Simulation summary

Compound; Space group; Case; Functional; Remark; Result
NdBrF₂; P2₁/m, No. 11; -; hybrid DFT (HSE06); 4f levels left out; calculated band gap 5.6 eV
PdGeS; Pca21; -; HSE06 with spin-orbit coupling; -; "excess of the least direct gap over the band gap by HSE06 with spin-orbit coupling 0.46 eV; narrowing of HSE06's band gap by spin-orbit coupling 0.01 eV"
ZnZr8N4; I4/m; -; DFT (r2SCAN); -; "density 6.71 g/cm³; energy above competing phases 75 meV/atom; cohesive energy 6.34 eV/atom; states at Fermi level 0.59 per eV per atom"
EuGdPd₂P₂; P6₃/mmc, No. 194; interstitial H atom; DFT (r2SCAN); -; "binding energy of one added H atom -0.12 eV; volume that one added H atom takes up 3.3 Å³; change of the cell's net moment with one H atom added 0.19 μB"
YCuTe₂; P2/m, No. 10; -; r²SCANh; -; volume 28 Å³/atom
GaSiO₃(101̄1) slab; P3̄1m, No. 162; -; r²SCAN+rVV10; about 0.7 eV less on a face of like energy; "semilocal electron affinity 2.53 eV; semilocal ionisation energy 7.13 eV"
LaPN₂; C2/c, No. 15; -; DFT (r2SCAN); -; volume 17 Å³/atom
AlHf3N4; Pm-3m; (210) surface; r²SCAN+rVV10; -; surface energy 1.7 J/m2